Simulation summary

compound & system & method & remark & result \\
\hline
elementary step N$_2$H$_4$* → NH$_2$NH* + H* on CH$_2$CHCH$_2$-covered Rh(111) with 2.0 preadsorbed CH$_2$CHCH$_2$ per nm² & surface cell area 1.01 nm² & harmonic transition-state theory on optB88-vdW//rev-vdW-DF2 & the same calculation in rev-vdW-DF2 missed its lab check on clean surfaces' barriers; any barrier to entering the layer is left out & common logarithm of the reaction probability per surface collision from the gas phase at 300 °C, layer blocking not included -0.1 \\
bond-breaking step CH$_3$OH* → CH$_3$O* + H* on fluorine-precovered molybdenum (110), 7.1 F nm⁻² & surface cell area 1.12 nm² & harmonic transition-state theory on RPBE//rev-vdW-DF2 & the barrier may be too high, as the path starts above the reactants' lowest state; the layer rearranges into a higher form than its reference, and a lower one may exist; any barrier to entering the layer is left out & common logarithm of the reaction probability per surface collision from the gas phase at 300 °C, layer blocking not included -7.5 \\
bond scission in MoOBr$_4$* yielding MoBr$_4$* + O* on hexagonal MoSi$_2$(10$\bar{1}$1) terminated by Si atoms & - & harmonic transition-state theory on optB88-vdW//rev-vdW-DF2 & the same calculation in rev-vdW-DF2 missed its lab check on barriers; only an estimate, as no saddle converged; further bonds break past the saddle & log10 of the reactive sticking probability at 300 °C 0.0 \\
reaction Ru(C6H6)(chd)* → Ru(chd)* + C6H6* on Ru(0001) precovered with 3.8 NH per nm² & 1.59 nm² cell, chd: 1,3-cyclohexadiene & harmonic transition-state theory on r2SCAN+rVV10//rev-vdW-DF2 & the same calculation in rev-vdW-DF2 missed its lab check on clean surfaces' barriers; the path may rise further; any barrier to entering the layer is left out; only an estimate, as no saddle converged; may be too fast, as any rise to the separated fragments isn't counted & common logarithm of the reaction probability per surface collision from the gas phase at 300 °C, layer blocking not included -0.5 \\
elementary reaction SiH$_4$* → SiH$_3$* + H* on the Si-terminated (111) surface of C54-phase TiSi$_2$ at a preadsorbed Br coverage of 8.8 nm⁻² & surface cell area 1.36 nm² & harmonic transition-state theory on optB88-vdW//rev-vdW-DF2 & the same calculation in rev-vdW-DF2 missed its lab check on clean surfaces' barriers; the layer has a lower arrangement that the search missed; the barrier may be too high, as the path starts above the reactants' lowest state; the surface itself rearranges; counts from the reactant's rearranged layer; the top may be too high, as its layer is in a higher form than the reactant's; the search may have missed a lower arrangement of the layer; may include a further rebuilding of the surface; the layer is metastable & common logarithm of the reaction probability per surface collision from the gas phase at 300 °C, layer blocking not included -13.2 \\
reaction Cu(dmap)2* → Cu(dmap)* + dmap* on Al-terminated θ-CuAl2(001) precovered with 3.8 CH3 per nm² & 1.83 nm² cell, dmap: 1-dimethylamino-2-propoxide & harmonic transition-state theory on RPBE//rev-vdW-DF2 & the saddle has no imaginary mode on a rigid slab; the surface itself rearranges; the layer rearranges into a higher form than its reference, and a lower one may exist; the search may have missed a lower arrangement of the layer; may be too fast, as any rise to the separated fragments isn't counted & common logarithm of the reaction probability per surface collision from the gas phase at 300 °C, layer blocking not included 0.0 \\
the reaction N2H4* → NH2NH* + H* on Ir(111) precovered with 3.9 NH per nm² & 1.03 nm² cell & harmonic transition-state theory on rev-vdW-DF2 & this method missed its lab check on clean surfaces' barriers; the layer has a lower arrangement that the search missed; the search may have missed a lower arrangement of the layer; any barrier to entering the layer is left out & common logarithm of the reaction probability per surface collision from the gas phase at 300 °C, layer blocking not included 0.0 \\